1. AuRuNb6 in Pm-3, #200, copper at the ruthenium position, 1-in-4 replacement: HSE06 substitution energy 1.94 eV